When dissociation of adsorbed BHOC(CH3)(CHC(CH3)(O)) into acac* and BH* on Ru(10-11) (acac: acetylacetonate) is calculated with harmonic transition-state theory on rev-vdW-DF2 (remark: this method missed its lab check on barriers; a lower path, on which other bonds change too, may exist; the barrier may be too low, as DFT didn't follow the whole path), the log10 of the forward rate constant in s⁻¹ (200 °C) is 2.4, the log10 of the forward rate constant in s⁻¹ (300 °C) is 4.3, the log10 of the forward rate constant in s⁻¹ (400 °C) is 5.7 and the log10 of the backward rate constant in s⁻¹ (300 °C, per site at unit coverages) is 0.5. We ran harmonic transition-state theory on RPBE//rev-vdW-DF2 on OH* → H* + O* on CH3C-precovered Rh(111) (6.0 CH3C/nm²) (surface cell area 1.01 nm²) and found that its log10 of the forward rate constant in s⁻¹ (200 °C) is 3.9, its log10 of the forward rate constant in s⁻¹ (300 °C) is 5.5, its log10 of the forward rate constant in s⁻¹ (400 °C) is 6.6 and its log10 of the backward rate constant in s⁻¹ (300 °C, per site at unit coverages) is 4.1. When CH3C(O)CHCCH2(ads) → CH3C(O)CHCCH(ads) + H(ads) on the Mo(321) surface is calculated with harmonic transition-state theory on RPBE//rev-vdW-DF2, the log10 of the forward rate constant in s⁻¹ (200 °C) is 11.2, the log10 of the forward rate constant in s⁻¹ (300 °C) is 11.6, the log10 of the forward rate constant in s⁻¹ (400 °C) is 11.9, the log10 of the backward rate constant in s⁻¹ (300 °C, per site at unit coverages) is -0.2 and the log10 of the reaction probability per collision from the gas (300 °C) is 0.0.